Simulation summary

Crystal; Symmetry; Case; Method; Result
K2NiF4-type Sr2TiO4; -; +2.25% shear deformation between [001] and [110]; vdW-DF-C09; "energy relative to the unstrained cell 1.543 meV/atom; shear stress 1.649 GPa"
rock-salt CsF; Fm-3m; +1.5% (001) biaxial strain; PET-MAD-S 1.6 (machine-learned potential); "energy relative to the unstrained cell 2.025 meV/atom; mean in-plane stress, positive in tension 0.754 GPa"
Ta5Pd2; I4/mmm; +2.4% biaxial strain in the (001) plane, other dimensions held; EAM (force field); "energy relative to the unstrained cell 23.07 meV/atom; mean in-plane stress, positive in tension 8.425 GPa"
cubic ReO3; -; +1.5% [111] uniaxial strain; MACE-MPA-0 (machine-learned potential); "energy relative to the unstrained cell 1.588 meV/atom; uniaxial stress, positive in tension 2.528 GPa"
CaO; P63/mmc; -0.75% (0001) biaxial strain; PET-MAD-S 1.6 (machine-learned potential); "energy relative to the unstrained cell 1.288 meV/atom; mean in-plane stress, positive in tension -2.018 GPa"
scrutinyite-type SnO2; -; +1.8% shear deformation between [010] and [100]; GGA-PBEsol; "energy relative to the unstrained cell 1.383 meV/atom; shear stress 2.063 GPa"
Sr2Bi2O7; Imma; -1.6% [001] uniaxial strain; CHGNet 0.3.0 (machine-learned potential); "energy relative to the unstrained cell 1.550 meV/atom; uniaxial stress, positive in tension -1.938 GPa"
2H-WSe2; P63/mmc; -1% [0001] uniaxial strain; r2SCAN+D3(BJ); "energy relative to the unstrained cell 0.410 meV/atom; uniaxial stress, positive in tension -0.568 GPa"
Ag2HgGeSSe3; Cm; +1% (001) biaxial strain; r2SCAN meta-GGA; "energy relative to the unstrained cell 0.661 meV/atom; mean in-plane stress, positive in tension 0.415 GPa"
Al5As3Sb2; Imm2; +1% (001) biaxial strain; PET-MAD-S 1.6 (machine-learned potential); "energy relative to the unstrained cell 1.421 meV/atom; mean in-plane stress, positive in tension 0.883 GPa"
Sr2Sc3InO8; Cm; +2.25% (100) biaxial strain; r2SCAN meta-GGA; "energy relative to the unstrained cell 10.63 meV/atom; mean in-plane stress, positive in tension 5.746 GPa"
Ag2TeI4; I4/m; under biaxial strain of +1.6% in the (100) plane, other dimensions fixed; r2SCAN meta-GGA; "energy relative to the unstrained cell 1.742 meV/atom; mean in-plane stress, positive in tension 0.442 GPa"
laitakarite (Bi4Se3); R-3m; under uniaxial strain of -4.5% in the [1-100] direction, other dimensions fixed; r2SCAN+D3(BJ)-ATM; "energy relative to the unstrained cell 15.95 meV/atom; uniaxial stress, positive in tension -3.821 GPa"
In4GaPAs4; R3m; +3% biaxial strain in the (0001) plane; r2SCAN meta-GGA; "energy relative to the unstrained cell 18.32 meV/atom; mean in-plane stress, positive in tension 3.484 GPa"
MgCdZn3S5; R3m; -1% (0001) biaxial strain; r2SCAN meta-GGA; "energy relative to the unstrained cell 1.740 meV/atom; mean in-plane stress, positive in tension -1.329 GPa"
BiSeBr; P63mc; +2.25% (0001) biaxial strain; DFT-LDA; "energy relative to the unstrained cell 5.607 meV/atom; mean in-plane stress, positive in tension 1.348 GPa"
LiI; P-3m1; +1% [1-100] uniaxial strain; DFT-LDA; "energy relative to the unstrained cell 0.070 meV/atom; uniaxial stress, positive in tension 0.085 GPa"
hexagonal CdTe; -; +3% (11-20) biaxial strain; DFT-LDA; "energy relative to the unstrained cell 12.67 meV/atom; mean in-plane stress, positive in tension 2.080 GPa"
TiO2-II; Pbcn; +5.4% shear strain between [001] and [100]; mBEEF; "energy relative to the unstrained cell 13.01 meV/atom; shear stress 7.415 GPa"
GaAl2N3; P4/nmm; -2.4% (110) biaxial strain; PET-OMat-S+D3(BJ) (machine-learned potential); "energy relative to the unstrained cell 15.22 meV/atom; mean in-plane stress, positive in tension -12.49 GPa"
Ni4Sn5Ge3; P-43m; +0.8% [001] uniaxial strain; HISS; "energy relative to the unstrained cell 0.511 meV/atom; uniaxial stress, positive in tension 1.137 GPa"
Mg3ZnO4; P3m1; -0.75% biaxial strain in the (0001) plane; mBEEF; "energy relative to the unstrained cell 0.863 meV/atom; mean in-plane stress, positive in tension -1.675 GPa"
AlB2N3; P-4m2; +1.5% (001) biaxial strain; r2SCAN meta-GGA; "energy relative to the unstrained cell 6.091 meV/atom; mean in-plane stress, positive in tension 9.252 GPa"
Mg2Cd3S4Se; R3m; +0.75% (10-10) biaxial strain; GGA-PBEsol; "energy relative to the unstrained cell 0.665 meV/atom; mean in-plane stress, positive in tension 0.580 GPa"
CdI2-type SiS2; P-3m1; +0.5% uniaxial strain along [11-20]; rVV10; "energy relative to the unstrained cell 0.250 meV/atom; uniaxial stress, positive in tension 0.851 GPa"
B1 YN; -; under uniaxial strain of +3% in the [001] direction, other dimensions fixed; r2SCAN meta-GGA; "energy relative to the unstrained cell 12.26 meV/atom; uniaxial stress, positive in tension 8.381 GPa"
CsRbLi2Zn2O4; C222; -1% [001] uniaxial strain; GGA-PBEsol; "energy relative to the unstrained cell 0.511 meV/atom; uniaxial stress, positive in tension -1.142 GPa"
ScTl2InCl6; R3; -3% [1-100] uniaxial strain; MACE-MPA-0 (machine-learned potential); "energy relative to the unstrained cell 1.149 meV/atom; uniaxial stress, positive in tension -0.344 GPa"
CdB2PbO6; R-3; under biaxial strain of +2.4% in the (10-10) plane, other dimensions fixed; PET-OMat-S (machine-learned potential); "energy relative to the unstrained cell 9.494 meV/atom; mean in-plane stress, positive in tension 5.008 GPa"
chalcopyrite ZnGeP2; I-42d; +3.38% shear strain between [100] and [001]; r2SCAN meta-GGA; "energy relative to the unstrained cell 5.051 meV/atom; shear stress 2.407 GPa"
zinc-blende GaSb; F-43m; +2.4% (111) biaxial strain; r2SCAN+rVV10; "energy relative to the unstrained cell 11.92 meV/atom; mean in-plane stress, positive in tension 2.686 GPa"
GaAlP2; P-4m2; under biaxial strain of -2.4% in the (110) plane, other dimensions fixed; DFT-LDA; "energy relative to the unstrained cell 14.98 meV/atom; mean in-plane stress, positive in tension -5.254 GPa"